First-principles data

1. Ni2CaP4(0 1 0) surface (Fddd), 4.6 Å film: GGA-PBEsol (remark: doubtful) mean density of states in a window of roughly ±0.2 eV centred on E_F 0.462 states/eV per atom
2. PtRb2Br2I4 (I4/mmm), Se_Br center, 1 in 8: r²SCAN energy of substitution 1.84 eV
3. AgCa2(1 1 0) surface (Pnma), 3.5 Å film: MVS calculated E_g 0.00 eV
4. Ni7Cu3 (C2/m), (110) surface, 10.1 Å film: HSEsol (remark: doubtful) electron work function 4.29 eV
5. CuPt8 (I4/mmm): EAM (force field) VRH shear modulus G 72.41 GPa, Young's modulus (Voigt–Reuss–Hill average) 200.0 GPa, elastic constant C11 386.7 GPa, elastic constant C12 205.5 GPa, elastic constant C13 246.4 GPa, elastic constant C33 350.3 GPa
6. ZnCu2AuY4(10-10) surface (R-3m), 7.1 Å film: DFT-LDA (remark: doubtful: it includes the strain energy of another functional's geometry) surface formation energy 1.37 J/m^2
7. TaKO3 (C2/c), V_Ta[0] center (4-fold site), 40-atom cell: r2SCAN+rVV10 calculated largest spacing between adjacent energy levels near the Fermi level 2.946 eV, calculated HOMO-LUMO gap 0.000 eV; vs measured: undoped TaKO3 (perovskite): band gap = 3.5 eV (indirect)
8. NiFeCaAs2(1 0 0) surface (I-4m2), 7.9 Å film: WC (remark: not the ground state) electron work function 4.06 eV
9. SnPb3Se2Te2 (P4mm), Sn_Pb[0] center (site 2 of 3), 32-atom cell, from the pure elements: HSE (remark: doubtful: it includes the strain energy of another functional's geometry) defect formation energy 0.46 eV
10. MoSi2-type Al2Os(1 1 0) surface, 8.9 Å film: HSE12 (remark: doubtful) electron work function 4.37 eV
11. WV2TiN2 (Imm2): PBEsol+DMFT calculated E_g 0.00 eV
12. Mg2SiO4 (Fd-3m), Be_Si center, 1 in 4: HSE (remark: doubtful: it includes the strain energy of another functional's geometry) energy of substitution 8.21 eV